Simulation summary

| Formula | Case | Functional | Remark | Result |
|---|---|---|---|---|
| amorphous HfO2 with 6.7 OH per nm² | reaction O-H* + Hf(NMe2)4 → O-Hf(NMe2)3* + HNMe2 (Hf(NMe2)4 = tetrakis(dimethylamido)hafnium) at a full inhibitor layer of dichlorodimethylsilane (bound by SiMe2Cl2 + H* → SiC2H6Cl* + HCl; 3.3 per nm²), 1.19 nm² cell, gas at 10 Pa | transition-state theory on ωB97M-V//r²SCAN+rVV10 | not checked against measurements; a surface atom is drawn up, over an unknown barrier; one patch of a glass that a learned potential made; with estimated vibrations | log10 of net reaction events per site per second at 150 °C, disregarding competing reactions -29.0; log10 of net reaction events per site per second at 250 °C, disregarding competing reactions -24.5; log10 of net reaction events per site per second at 350 °C, disregarding competing reactions -21.4 |
| clean (111) facet of Cu | reaction [C6H6N]* + SiH3(NSi2H6) → NSi2H6* + [C6H6N]SiH3 at a full inhibitor layer of aniline (bound by aniline → C6H6N* + ½ H2; 5.4 per nm²), less one molecule per cell,, 1.48 nm² cell, gas at 10 Pa | transition-state theory on optB88-vdW//r²SCAN+rVV10 | not checked against measurements; a higher saddle may lie on the way; from a constrained structure, not a true saddle; other bonds change too; the by-product is still bonded; the top may be a constrained point on the way into the layer; with estimated vibrations | log10 of net reaction events per site per second at 150 °C, disregarding competing reactions -27.2; log10 of net reaction events per site per second at 250 °C, disregarding competing reactions -22.0; log10 of net reaction events per site per second at 350 °C, disregarding competing reactions -18.4 |
| bare W(110) | reaction AlCl3 → AlCl2* + Cl* at a full inhibitor layer of butanethiol (bound by BuSH → C4H9S* + ½ H2; 6.1 per nm²), less one molecule per cell,, 1.48 nm² cell, gas at 10 Pa | transition-state theory on optB88-vdW//r²SCAN+rVV10 | not checked against measurements; from a constrained structure, not a true saddle; the inhibitors move aside, over an unknown barrier; the rate leaves out the wait in a deeper state, so may be far too fast; the reference layer relaxed to a lower form; the top may be a constrained point on the way into the layer; with estimated vibrations | log10 of net reaction events per site per second at 150 °C, disregarding competing reactions -4.4; log10 of net reaction events per site per second at 250 °C, disregarding competing reactions -3.6; log10 of net reaction events per site per second at 350 °C, disregarding competing reactions -3.0 |
| clean TiN(100) | reaction C2H2N3* + H2 → triazole + H* at a full inhibitor layer of 1,2,4-triazole (bound by triazole → C2H2N3* + ½ H2; 5.6 per nm²), 1.78 nm² cell, gas at 10 Pa | transition-state theory on rev-vdW-DF2//r²SCAN+rVV10 | r2SCAN+rVV10 missed its lab check on layers' densities and losses; a higher saddle may lie on the way; the loss may only thin the layer; the top comes before the co-reactant splits | log10 of net reaction events per site per second at 150 °C, disregarding competing reactions -14.4; log10 of net reaction events per site per second at 250 °C, disregarding competing reactions -10.1; log10 of net reaction events per site per second at 350 °C, disregarding competing reactions -7.3; log10 of net reaction events per site per second at 450 °C, disregarding competing reactions -5.4 |
| amorphous SiO2 with 4.1 OH per nm² | reaction O-[C3H9Si]* + Ta(NtBu)(NMe2)3 → O-Ta(NtBu)(NMe2)2* + [C3H9Si]NMe2 (Ta(NtBu)(NMe2)3 = (tert-butylimido)tris(dimethylamido)tantalum) at a full inhibitor layer of (dimethylamino)trimethylsilane (bound by SiMe3(NMe2) + H* → SiC3H9* + C2H7N; 2.8 per nm²), 1.45 nm² cell | HSE06-D3(BJ)//r²SCAN+rVV10 | not checked against measurements; from a constrained structure, not a true saddle; one patch of a glass that a learned potential made; the slab has a lower form | transition-state energy referenced to the reactants at infinite separation 2.02 eV; ETS − EIS, with the adsorbed state as initial state (IS) 2.78 eV |
| clean (0001) facet of Ru | bis(cyclopentadienyl)nickel adsorbed on a full inhibitor layer of (dimethylamino)trimethylsilane (bound by SiMe3(NMe2) → SiC5H14N* + ½ H2; 1.9 per nm²), 1.57 nm² cell, gas at 10 Pa | transition-state theory on optB88-vdW//r²SCAN+rVV10 | not checked against measurements; with estimated vibrations | log10 θeq of the intact molecule at 250 °C, neglecting reactions -7.6 |
| amorphous Si3N4 surface with 4.3 NH2 nm⁻² and 4.3 NH nm⁻² | reaction CCTBA → Co2(CO)5(C6H10)* + CO (CCTBA = dicobalt hexacarbonyl tert-butylacetylene), 1.16 nm² cell, gas at 10 Pa | transition-state theory on HSE06-D3(BJ)//r²SCAN+rVV10 | r2SCAN+rVV10 missed its lab check on sticking probabilities; a lower, reacted state exists; its edge-sharing tetrahedra may be unusually reactive; its electronic state is in doubt; one patch of a glass that a learned potential made; the adsorbed and transition states count from slightly different forms of the surface; the reference surface relaxed to a lower form; the slab has a lower form | Arrhenius parameter Ea for the rate constant from the adsorbed state at 250 °C 1.32 eV; log10 of the forward rate constant from the adsorbed state (s⁻¹) at 250 °C 1.9 |
| OH-terminated amorphous Al2O3 (7.2 OH nm⁻²) | MoOF4 adsorbed on a full inhibitor layer of bis(dimethylamino)dimethylsilane (bound by SiMe2(NMe2)2 + H* → SiC4H12N* + C2H7N; 1.8 per nm²), less one molecule per cell,, 1.11 nm² cell | rev-vdW-DF2//r²SCAN+rVV10 | not checked against measurements; includes a rearrangement of the surface; one patch of a glass that a learned potential made; the slab has a lower form | adsorption energy of the intact molecule, negative when bound -1.33 eV |
| Mo(110)-(2×1)-O (0.5 ML, threefold hollow sites) | reaction C4H9S* → C4H8 + S* + H* at a full inhibitor layer of butanethiol (bound by BuSH → C4H9S* + ½ H2; 5.0 per nm²), 1.82 nm² cell | transition-state theory on rev-vdW-DF2//r²SCAN+rVV10 | r2SCAN+rVV10 missed its lab check on layers' densities and losses; the loss may only thin the layer; with estimated vibrations | log10 of net reaction events per site per second at 150 °C, disregarding competing reactions -1.8; log10 of net reaction events per site per second at 250 °C, disregarding competing reactions 1.1; log10 of net reaction events per site per second at 350 °C, disregarding competing reactions 3.0; log10 of net reaction events per site per second at 450 °C, disregarding competing reactions 4.4 |
| amorphous MoO3 with an OH density of 4.1 nm⁻², as a model of native Mo oxide | reaction [C2H3O2]* + MoCl5 → Cl* + [C2H3O2]MoCl4* at a full inhibitor layer of acetic acid (bound by AcOH + OH* → C2H3O2* + H2O; 4.1 per nm²), less one molecule per cell,, 1.46 nm² cell, gas at 10 Pa | transition-state theory on rev-vdW-DF2//r²SCAN+rVV10 | not checked against measurements; an unconfirmed saddle; one patch of a glass that a learned potential made; the reference layer relaxed to a lower form; with estimated vibrations | log10 of the forward rate constant from the adsorbed state (s⁻¹) at 400 °C 3.0 |